YCl$_{3}$⁻ formation from gaseous YCl$_{3}$(OH$_{2}$) by electron-induced dipolar dissociation with loss of H$_{2}$O⁺; PBE0-D3(BJ)//ωB97X-D3(BJ) (remark: not checked against measurements); thermodynamic threshold (T = 0 K): 12.01 eV
tetragonal (P42/nmc) ZrO2 with Mn on 3.12% of the cation sites and compensating vacancies on 1.56% of the O sites, stress-free, one quasi-random Zr31MnO63 cell; HSE06 (remark: not checked against measurements); shortest pseudocubic lattice parameter: 5.078 Å; length of the middle pseudocubic axis: 5.078 Å; length of the longest pseudocubic cell edge: 5.189 Å
MoCl$_{5}$ on the (110) surface of molybdenum; rev-vdW-DF2 (remark: this method missed its lab check on binding energies; some starts fell apart, so it may be short-lived); adsorption free energy in the harmonic approximation at 200 °C and 10 Pa: -4.90 eV; adsorption free energy in the harmonic approximation at 300 °C and 10 Pa: -4.61 eV; adsorption free energy in the harmonic approximation at 400 °C and 10 Pa: -4.33 eV
amorphous multicomponent oxide with In, Ga and Zn cations in a mole ratio of 2:1:2, O atom (bonded to 1 In, 1 Ga and 1 Zn; to 2 In, 1 Ga and 1 Zn without the defect; 2.78 Å from the defect) at an O vacancy (charge +2; the missing O was bonded to 1 In and 3 Zn; nearest metals Zn at 1.8 Å, Zn at 2.7 Å, In at 3.1 Å, Zn at 3.5 Å and Ga at 3.6 Å); r2SCAN (remark: not checked against measurements; a learned potential made the glass; includes a lasting rearrangement of the glass; without the cell's charged background, about 0.2 eV higher per unit of positive charge; with the core hole its sign may differ); initial-state oxygen 1s core-electron binding energy minus its mean value in the film without defects: -0.46 eV; O 1s binding energy shift in the initial-state approximation, relative to the same atom without the defect: -0.88 eV
the reaction CHCHCHCHCH* → CHCHCCHCH* + H* on Ni(111); r²SCAN+rVV10//rev-vdW-DF2 (remark: not checked against measurements); ΔE$_{r}$ (each adsorbed species calculated separately): -0.29 eV
freestanding (101)-oriented Hf$_{0.5}$Zr$_{0.5}$O$_{2}$ thin film 12 cation layers thick, cut from the ferroelectric orthorhombic Pca2_1 phase, polar axis c, Hf and Zr in alternate planes, with 3 H2O taken up on each face and 1 × (H⁺ taken off on the positive face and H⁺ added on the negative face) per 37 Å² cell; r²SCAN+rVV10 (remark: not checked against measurements); ECN of cation layer 7 from the P+ surface: 6.8; ECN of cation layer 8 from the P+ surface: 6.8; ECN of cation layer 9 from the P+ surface: 6.8; ECN of cation layer 10 from the P+ surface: 6.8; ECN of cation layer 11 from the P+ surface: 6.9; ECN of cation layer 12 from the P+ surface: 6.3
pristine W(110), surface W atom (bonded to 10 W, and to Cl of the adsorbate; level with the adsorbate-free surface's top heavy atom; one of 2 alike) beside reacted AlMe2Cl (split into C2H6Al (on W) and Cl (on W)), coverage 0.88 per nm²; r²SCAN ΔSCF on r²SCAN+rVV10 geometries (remark: its lab check passed, but had no case like this; other products may be lower); E$_{B}$(W 4f7/2) (E$_{F}$ = 0, calibrated to one experimental line): 31.25 eV; binding energy offset of the tungsten 4f7/2 photoemission peak from the substrate's own peak: -0.14 eV; initial-state part of BE(W 4f7/2) − BE(substrate W 4f7/2): 0.08 eV; W 4f7/2 final-state shift vs. the substrate line: -0.22 eV
H$_{2}$O(ads) → OH(ads) + H(ads) on Rh(111) at an O precoverage of 7.9 nm⁻², 1.01 nm² cell; r²SCAN+rVV10//rev-vdW-DF2 (remark: the same calculation in rev-vdW-DF2 missed its lab check on clean surfaces' barriers; the barrier may be too high, as the path starts above the reactants' lowest state; the layer rearranges into a higher form than its reference, and a lower one may exist; the search may have missed a lower arrangement of the layer; the slab's lower magnetic state isn't used); transition-state level on the energy profile, with the gas-phase reactant as zero: 1.59 eV; transition-state energy relative to that on the clean surface, both referenced to the gas phase: 1.27 eV
the gas-phase ion-pair formation e⁻ + RuCl2(CO)4 → RuCl(CO)4⁺ + Cl⁻ + e⁻; B2GP-PLYP-D3(BJ)//ωB97X-D3(BJ) (remark: not checked against measurements); thermodynamic threshold (T = 0 K): 7.22 eV
gaseous InMe(NH2)2⁺, doublet, cation of: diamido(methyl)indium; ωB97X-D3(BJ) (remark: a structure keeps a stray imaginary mode); lowest Hirshfeld spin population of any NH2 ligand: 0.02; highest Hirshfeld spin population ρ$_{spin}$ on a single NH₂ ligand: 0.96
C54 TiSi2 (Fddd), Pd on Ti's site next to a vacancy of Ti, in the lowest form on its migration path; r2SCAN (remark: a rival form or path lies close; not checked against measurements); defect relaxation volume: -4.7 Å³
clean Si(100)-p(2×2) with buckled dimers, Si atom (bonded to 2 H and 2 I) of intact adsorbed SiH2I2, coverage 0.85 per nm²; PBEsol ΔSCF on r²SCAN+rVV10 geometries (remark: not checked against measurements; at best metastable, as a reacted form is lower; less sure, as electrons probably drifted into a level that the hole pulls down); Si 2p3/2 XPS chemical shift vs. Si bonded to 2 H and 2 I in SiH$_{2}$I$_{2}$ vapor: -1.24 eV
amorphous SiO2 with 4.1 OH per nm², band of the wag of CH2 bonded to C and Si (mixed with the rock of CH3 bonded to C; one mode per cell) at the reacting site after the step O-H* + Si(nPr)(OMe)3 → O-Si(nPr)(OMe)2* + MeOH, 1.5 nm² cell; rev-vdW-DF2 (remark: not checked against measurements; one small patch, and a learned potential made the glass; the product may have lower forms); IR band intensity per simulation cell (electric field along the surface normal): 21 km/mol
Si$_{2}$(a) → 2 Si(a) over Ru(10$\bar{1}$5); RPBE//rev-vdW-DF2 (remark: not checked against measurements; an adsorbate's atoms are at most weakly bonded to each other); ΔE$_{r}$ (each adsorbed species calculated separately): -0.23 eV
Ir(111) slab with a p(2×2) array of O adatoms in threefold fcc positions (¼ monolayer), surface Ir atom (bonded to 9 Ir, and to O of the adsorbate; 1.2 Å below the adsorbate-free surface's top heavy atom) beside intact adsorbed acetylacetone (enol), coverage 0.98 per nm²; r²SCAN on r²SCAN+rVV10 geometries (remark: a bond of the surface opens); atoms-in-molecules (AIM) charge on Ir in the ground state: 0.19 e; Bader charge of Ir with the core hole (hole charge included): 0.02 e
non-crystalline InGaZnO$_{4}$ carrying 6.9 OH per nm² of surface, F atom (in F6Mo; bonded to Mo; one of 3 alike) of reacted MoF6 (turned into F6MoO (with O from the slab, on In and Zn)), coverage 0.86 per nm²; HSE06 ΔSCF on r²SCAN+rVV10 geometries (remark: not checked against measurements; one small patch, and a learned potential made the glass; the surface is metastable, as it has a lower form; other products may be lower; less sure, as electrons probably drifted into a level that the hole pulls down); F 1s binding energy minus that of F bonded to Mo in gaseous MoF$_{6}$: -3.22 eV
beta-trisilicon tetranitride, N on the Si site (N$_\text{Si}$), net spin 0 μB at charge -3 and 1 μB at charge -4, in a metastable form at charge -3; r2SCAN (remark: a lower electronic state was found; one charge is never the lowest (negative U); the same atoms are lower as another defect; an unsure charge correction; one vibration describes it poorly; such values missed their lab check); Huang–Rhys factor in charge state -3, starting from the geometry of charge state -4: 17; effective phonon energy ħΩ in charge state -3, along the -3/-4 configuration coordinate: 53 meV; effective phonon energy ħΩ in charge state -4, along the -3/-4 configuration coordinate: 55 meV; emission FWHM at 0 K for hole capture in charge state -4: 0.45 eV
an O vacancy in amorphous Ga-Zn oxide (Ga:Zn = 5:1), 174-atom sample no. 8; DD-PBE0 + transition-state theory with r²SCAN prefactors (remark: a learned potential made the glass; not checked against measurements); log₁₀(D / cm² s⁻¹) in charge state +2 at 100 °C: -26.5; log₁₀(D / cm² s⁻¹) in charge state +2 at 200 °C: -21.2; log₁₀(D / cm² s⁻¹) in charge state +2 at 300 °C: -17.7; log₁₀(D / cm² s⁻¹) in charge state +2 at 400 °C: -15.3
SiO2 on Si(001) (model 3), Si atom (bonded to 3 O at 1.62 to 1.64 Å and 1 Si at 2.43 Å; 5.8 Å from the defect's centre; 1.4 Å into the amorphous SiO2 from the interface) at a regular Si-Si bond with added H (charge +1; 1.1 Å into the Si from the interface) in a stack; HSE06 (remark: one small model of the interface; the named bond stays whole, and another breaks); Si IAO charge (ground state): 1.50 e
gaseous Mn(hfac)2, hfac: hexafluoroacetylacetonato; ωB97M-V//PBE0-D3(BJ); ground-state spin multiplicity (2S+1): 6
hydrogen interstitial defect in amorphous In-Ga-Zn oxide of metal composition In:Ga:Zn = 1:2:1, 171-atom sample no. 8; HISS (remark: a learned potential made the glass; not checked against measurements); thermodynamic transition level (+1/-1) below E$_{C}$ (most favorable site per charge state, only hydride configurations at q = -1): -0.09 eV; +1/-1 transition level depth below the conduction band edge, from the global-minimum site of each charge state: 0.16 eV
(0001) surface of 4H-SiC with every top-layer Si atom terminated by a single OH, surface C atom (bonded to O and 3 Si; 2.2 Å below the adsorbate-free surface's top heavy atom) beside reacted F2 (split into F (on Si) and HF (with H from the slab, with no bond to the surface)), coverage 1.02 per nm²; r²SCAN ΔSCF on r²SCAN+rVV10 geometries (remark: an idealized termination; other products may be lower); C 1s BE (vs. E$_{vac}$ of the adsorbate-free surface, one-point calibration to experiment): 289.05 eV; binding energy offset of the carbon 1s photoemission peak from the substrate's own peak: 1.40 eV; initial-state part of BE(C 1s) − BE(substrate C 1s): 1.06 eV; C 1s final-state shift vs. the substrate line: 0.34 eV
interstitial O at the coincidence interface of tetragonal MoSi2(110) with TiN(001), most stable interstitial site, one solute atom per 1.06 nm², matched at 6:12 surface cells, rotated by 1.7°, TiN strained by 2.7% and -3.8%; r2SCAN (remark: not checked against measurements; an idealized interface, with no sites tried inside the TiN); ΔE$_{seg}$ (bulk interstitial reference in MoSi$_{2}$, negative = segregation favored): -3.59 eV
TiN(111), with a full layer of NH in the places of the next N, etch step *Ti + *NH2 + HF(g) → *Ti-F + NH3(g) (HF turning NH2 into NH3; once the site has reacted with 1 HF), 0.93 nm² cell; r²SCAN+rVV10; new Ti–F bond length in the product: 1.84 Å
clean α-Al$_{2}$O$_{3}$(0001) surface, surface Al atom (bonded to 3 O, and to Cl of the adsorbate; 0.5 Å above the adsorbate-free surface's top heavy atom) beside intact adsorbed BCl3, coverage 0.73 per nm²; r²SCAN on r²SCAN+rVV10 geometries (remark: at best metastable, as a reacted form is lower; a bond of the surface opens); atoms-in-molecules (AIM) charge on Al in the ground state: 2.46 e; Bader charge of Al with the core hole (hole charge included): 2.87 e
interstitial C at the coincidence interface of NiAl(110) with two sheets of graphene, one solute atom per 1.04 nm², matched at 9:20 surface cells, rotated by 30°, graphene strained by 0.8% and -1.2%; rev-vdW-DF2 (remark: the same calculation in r2SCAN missed its lab check; an idealized interface, with no sites tried inside the graphene); W$_{sep}$(with solute) − W$_{sep}$(clean) per solute atom (Rice-Wang, solute on the graphene fracture surface): 5.29 eV
CO adlayer on the Al-terminated Al$_{3}$Ti(110) surface, 1.4 nm² cell; optB88-vdW//rev-vdW-DF2 (remark: not checked against measurements; the surface itself rearranges); mean adsorption energy per adsorbate at 6.4 per nm² (negative values mean binding): -1.06 eV; mean adsorption energy per adsorbate at 8.6 per nm² (negative values mean binding): -1.00 eV
gas-phase ion-pair formation e⁻ + Mo(NtBu)2(NH2)2 → Mo(NtBu)2(NH2)⁺ + NH2⁻ + e⁻; PBE0-D3(BJ)//ωB97X-D3(BJ) (remark: not checked against measurements); thermodynamic threshold (T = 0 K): 9.56 eV
t-phase Hf$_{0.5}$Zr$_{0.5}$O$_{2}$ (P42/nmc) with 3.12% Sr (cation-site basis) and 1.56% compensating O vacancies (O-site basis), stress-free, one quasi-random Zr16Hf15SrO63 cell; r²SCAN+rVV10 (remark: not checked against measurements; the tetragonal cell is distorted, and is tetragonal only on average); shortest pseudocubic lattice parameter: 5.090 Å; length of the middle pseudocubic axis: 5.100 Å; length of the longest pseudocubic cell edge: 5.193 Å
initially bare anatase TiO2(101), after replacing 2.6 O per nm² by 2 Br each, 1.16 nm² cell; RPBE//r²SCAN+rVV10; E$_{vac}$(modified) − E$_{vac}$(unmodified), each relative to the potential deep in the slab: 0.82 eV
reaction N(CH3)2* + N2H4* → HN(CH3)2* + NH2NH* on N-terminated ε-TaN(10-11); harmonic transition-state theory on rev-vdW-DF2 (remark: this method missed its lab check on barriers); log10 of the forward rate constant in site⁻¹ s⁻¹ at 200 °C and unit coverages: 10.0; log10 of the forward rate constant in site⁻¹ s⁻¹ at 300 °C and unit coverages: 10.4; log10 of the forward rate constant in site⁻¹ s⁻¹ at 400 °C and unit coverages: 10.8; log10 of the backward rate constant in site⁻¹ s⁻¹ at 300 °C and unit coverages: 5.4
wurtzite Ga$_{0.75}$Sc$_{0.25}$N containing 2.08 at.% lutetium relative to total cations, stress-free, one quasi-random Ga35Sc12LuN48 cell, uniform polarization reversal through the layered hexagonal structure; r2SCAN (remark: not checked against measurements); transition-state energy for polarization switching, relative to the initial polar state: 267.0 meV per formula unit; reaction energy of polarization switching, E$_{final}$ − E$_{initial}$, without dopant rearrangement: 3.9 meV per formula unit; c-axis spontaneous polarization, half the polarization change on switching: 120.0 μC/cm2